DFT results

* MnFe3Sb2(PO4)6 in P1: r2SCAN+U other spins edge below the valence band top 0.23 eV, other spins edge above the conduction band bottom 0.53 eV
* zinc nickel manganese oxide Zn3Ni2Mn4O12 in C2/c, #15: r2SCAN+U other spins edge below the valence band top 0.67 eV, other spins edge above the conduction band bottom 1.31 eV
* TaMoO5 in C2/c: r2SCAN+U other spins edge below the valence band top 0.60 eV, other spins edge above the conduction band bottom 0.50 eV
* Na3LiNiSeO6 in C2: r2SCAN+U other spins edge below the valence band top 0.44 eV, other spins edge above the conduction band bottom 0.08 eV
* C6H6CoN8O4 in C2/c: r2SCAN+rVV10 other spins edge below the valence band top 0.65 eV, other spins edge above the conduction band bottom 1.07 eV
* sodium iron fluoride Na5Fe3F14 in P21/c, #14: r2SCAN+U other spins edge below the valence band top 0.30 eV, other spins edge above the conduction band bottom 0.25 eV
* O12P3SnTi2 in R-3c, #167: r2SCAN+U other spins edge below the valence band top 2.19 eV, other spins edge above the conduction band bottom 1.18 eV
* Am2AtBr3 in P63mc: r2SCAN+rVV10 other spins edge below the valence band top 2.50 eV, other spins edge above the conduction band bottom 0.61 eV
* barium iron tantalum oxide Ba4FeTa10O30 in Imm2, #44: r2SCAN+U other spins edge below the valence band top 0.78 eV, other spins edge above the conduction band bottom 0.00 eV
* Cu4Mg2V6O21 in P1: r2SCAN+U other spins edge below the valence band top 0.12 eV, other spins edge above the conduction band bottom 0.12 eV
* calcium protactinium plutonium oxide Ca2PaPuO8 in Cmmm, #65: DFT-r2SCAN other spins edge below the valence band top 0.01 eV, other spins edge above the conduction band bottom 0.10 eV
* Mn7O24P6 in P-1, #2: r2SCAN+U other spins edge below the valence band top 0.23 eV, other spins edge above the conduction band bottom 2.38 eV